Computed values

compound  space group  system  functional  remark  result
Hf$_{4}$RhCu  #123  constrained to the Hf$_{4}$RhAu lattice  hybrid DFT (HSE06)  -  electronic DOS in a window of about ±0.2 eV centered on the Fermi energy 0.449 states/eV per atom
TiPd2  I4/mmm  -2% uniaxial strain along [001]  hybrid DFT (HSE06)  -  electronic DOS in a window of about ±0.2 eV centered on the Fermi energy 0.472 states/eV per atom; mean Fermi speed 3.888 10⁵ m/s; strain energy 2.570 meV atom⁻¹; uniaxial stress (+ tensile, − compressive) -2.705 GPa
VZrPtS$_{6}$  #156  -  DFT (PBEsol)  -  electronic DOS in a window of about ±0.2 eV centered on the Fermi energy 0.318 states/eV per atom; electron spin polarization in an energy window around E$_{F}$ 72.21 %; largest local spin magnetic moment μ$_{spin}$ 1.559 μB
AlB2-type HfB$_{2}$  #191  -1.5% uniaxial strain parallel to [11$\bar{2}$0]  rev-vdW-DF2  -  electronic DOS in a window of about ±0.2 eV centered on the Fermi energy 0.093 states/eV per atom; strain energy 4.023 meV atom⁻¹; uniaxial stress (+ tensile, − compressive) -8.895 GPa
Lu$_{3}$HfPd$_{4}$  #8  +0.8% uniaxial strain parallel to [001]  vdW-DF-cx  -  electronic DOS in a window of about ±0.2 eV centered on the Fermi energy 0.575 states/eV per atom
PtPb$_{2}$  #225  -  LDA+SOC  -  electronic DOS in a window of about ±0.2 eV centered on the Fermi energy 0.470 states/eV per atom; mean Fermi speed 7.536 10⁵ m/s; modulus of rigidity (Hill average) 19.25 GPa; VRH Young's modulus 54.00 GPa; elastic stiffness constant C$_{11}$ 134.7 GPa; elastic stiffness constant C$_{12}$ 71.16 GPa
BeHgPb2As4  I-42m  on the lattice of BeHgSn2As4  DFT-LDA  -  electronic DOS in a window of about ±0.2 eV centered on the Fermi energy 0.112 states/eV per atom
MgZr2Si  P4/mmm  -  MS2  -  electronic DOS in a window of about ±0.2 eV centered on the Fermi energy 0.848 states/eV per atom; mean Fermi speed 3.675 10⁵ m/s
Ta$_{2}$CdCl$_{6}$  #12  -  SOGGA  doubtful  electronic DOS in a window of about ±0.2 eV centered on the Fermi energy 0.344 states/eV per atom
YScPd$_{2}$  #225  -  DFT (PBEsol)  -  electronic DOS in a window of about ±0.2 eV centered on the Fermi energy 0.668 states/eV per atom; mean Fermi speed 5.984 10⁵ m/s; modulus of rigidity (Hill average) 30.26 GPa; VRH Young's modulus 83.15 GPa; elastic stiffness constant C$_{11}$ 154.3 GPa; elastic stiffness constant C$_{12}$ 87.53 GPa
MoPdGa  #187  -  DFT (r2SCAN)  -  electronic DOS in a window of about ±0.2 eV centered on the Fermi energy 1.192 states/eV per atom; mean Fermi speed 2.502 10⁵ m/s; ħω_p (directional average) 4.660 eV; ab-plane unscreened plasma frequency 4.542 eV; bare c-axis plasma frequency ω$_{p}$,c 4.889 eV; orientation-averaged ρλ product 8.277 10⁻¹⁶ Ω m²
BaCa$_{2}$Al  #123  -  r2SCAN+SOC  -  electronic DOS in a window of about ±0.2 eV centered on the Fermi energy 1.049 states/eV per atom; mean Fermi speed 3.458 10⁵ m/s